DFT results

* Ge, Mn_Ge, uncharged, 3 unpaired e⁻: PBEsol (remark: from a small supercell, whose images affect the defect strongly; the host's gap nearly or wholly closes in this functional) minimum principal value of the onsite force-constant tensor Φii of the manganese atom 9.2 eV/Å², Mn self-force constant in the principal direction of intermediate stiffness 9.2 eV/Å², on-site IFC of Mn (stiffest axis) 10.2 eV/Å²